Calculated properties

Q: What does r²SCAN+rVV10 give for a surface Ge atom (bonded to 2 Ge and Si, and to W of the adsorbate; 0.5 Å below the adsorbate-free surface's top heavy atom) beside reacted WF6 (split into F5W (on Ge and Si) and F (on Si)) on uncovered (100) face of Si0.5Ge0.5, reconstructed into asymmetric dimers with primitive (2×2) periodicity (adsorbate coverage of 0.82 per nm²) (remark: one random arrangement of the alloy; other products may be lower)?
A: The d_min(Ge–Ge) is 2.43 Å, the maximum bond distance r_max(Ge–Ge) is 2.51 Å, the d(Ge–Si) is 2.46 Å and the surface–adsorbate Ge–W bond length is 2.59 Å.